RPBE on r2SCAN geometries predicts that In on Ru's site in amorphous Ru50Ti50 (mean over sites) (remark: the same calculation in r2SCAN missed its lab check; a learned potential made the glass; some hops end in hardly any well; sites were chosen for an easy hop of the host's atom) has a relative activation energy for vacancy hopping vs Ru (barrier difference less binding) of -0.56 eV.
r2SCAN+rVV10 gives the reaction Zn-O + H2O → Zn-OH + H-O of one molecule with one Zn-O bond in vitreous ZnSnO3 (at one 1.98 Å bond picked for a low product, with the attacked Zn bonded to 5 O, and the leaving O to 2 Zn and 2 Sn at angles of 94°, 102° and 108° to the bond, before the molecule comes) (remark: a learned potential made the glass) a q_Bader(attacked Zn) of 1.31 e and a net Bader charge on the departing O of -1.26 e.
PBEsol gives diffusion of the interstitial H along the Σ11 (113)[1-10] symmetric tilt grain boundary in fluorite NiSi2 (remark: not checked against measurements) a migration barrier along [1-10] of 0.60 eV, a migration barrier along [33-2] of 0.94 eV, a migration barrier along the easiest direction, referenced to bulk of 0.19 eV and a migration barrier in the easiest direction minus the bulk's, plus the segregation energy of -0.82 eV.
r2SCAN+rVV10 gives lone iron adatom on suspended monolayer 1H-WSe2 with one oxygen dopant replacing an Se atom of the upper face (saddle-point geometry for through-sheet diffusion) a closest Fe–Se distance of 2.48 Å and a deformation energy of the sheet of 3.43 eV.
PBEsol predicts that the band of the bend of OH bonded to Ga (the higher in wavenumber of 2 such; one mode per cell) at the reacting site before the step O-H* + TiCl4 → O-TiCl3* + HCl on amorphous InGaZnO4 with 6.9 OH/nm² (1.2 nm² supercell) (remark: such values missed their lab check in r2SCAN+rVV10; one small patch, and a learned potential made the glass) has a band position (harmonic approximation) of 1018 1/cm.
r2SCAN gives V_Ga near the interface of Al2O3 on Ga-terminated GaAs(001) (d = 0.8 Å from interface 1 on the GaAs side, upper GaAs (001) face with cation termination contacting Al2O3, 2×As + 2×O coordination) (remark: one site in one model; includes a wider rearrangement of the stack; not converged with the cell's size; the same calculation in HSE06 missed its lab check) an effective U for charge state 0 of -0.72 eV.
LDA on r2SCAN+rVV10 geometries predicts that a t-Hf0.5Zr0.5O2 (100) slab in vacuum (P42/nmc, 8 cation layers) (Miller indices referred to a 3.6 × 3.6 × 5.2 Å cell, alternating Hf and Zr planes, 1 H2O adsorbed per 37 Å² cell on each surface) (remark: not checked against measurements; it may have no barrier to the lower form; sensitive to the arrangement of H; only metastable) has a magnitude of the vacuum-level step across the film of 0.00 eV.
RPBE on r2SCAN geometries predicts that a bismuth-on-tantalum substitution (Bi_Ta) in Ta4N5 [I4/m] (chemical potentials bounded by the elemental phases or spontaneous vacancy formation, competing compounds not considered) (remark: not checked against measurements) has a solution energy of Bi under Ta-rich conditions, relative to bulk Bi of 7.28 eV and a solution energy of Bi under N-rich conditions, relative to bulk Bi of 5.51 eV.
RPBE//rev-vdW-DF2 predicts that the reaction 4 Ni2Al3(s) + [Al(N(CH3)2)3]2(g) → 8 NiAl(s) + 6 AlN(s) + 3 C(s) + 9 CH4(g) (remark: this method missed its lab check, putting depositions too far uphill) has a ΔE_rxn (electronic) of -16.14 eV, a reaction Gibbs energy at 200 °C with all gaseous species at partial pressures of 1 bar of -21.69 eV, a reaction Gibbs energy at 300 °C with all gaseous species at partial pressures of 1 bar of -22.67 eV and a reaction Gibbs energy at 400 °C with all gaseous species at partial pressures of 1 bar of -23.63 eV.
PBEsol predicts that ZrO2 in the antipolar Pbca structure, dual-substituted on the cation sublattice with 6.25% Al and 6.25% V (no applied stress, one SQS realization with cell contents Zr28Al2V2O64) (remark: not checked against measurements) has a pseudocubic short-axis length of 4.972 Å, a middle pseudocubic lattice parameter of 5.041 Å and a longest pseudocubic lattice parameter of 5.200 Å.
HSE06-D3(BJ)//r2SCAN+rVV10 gives the reaction NH3(g) → NH2* + H* (dissociative adsorption; NH2 goes to the Ge atom and H to the Sn atom) at neighbouring atoms of two dimers in one row (bare Ge and bare Sn) on clean Ge(001)-(2×1) (surface cell area 2.56 nm²) (remark: r2SCAN+rVV10 missed its lab check on barriers) an activation barrier relative to the adsorbed state of 1.67 eV, an apparent activation energy (TS relative to the separated reactants) of 0.49 eV and an energy barrier of the reverse step of 0.79 eV.
PBEsol gives a random distribution of In on the Si sublattice of CoSi2 [Fm-3m] (2.9 defects per 100 lattice sites, i.e. 4% of the Si sublattice) a d_min(In–In) of 2.74 Å, a smallest separation between any indium atom and its nearest cobalt neighbour of 2.45 Å, a smallest separation between any indium atom and its nearest silicon neighbour of 2.67 Å, a d_min(Co–Co) of 3.06 Å, a smallest separation between any cobalt atom and its nearest silicon neighbour of 2.20 Å and a d_min(Si–Si) of 2.48 Å.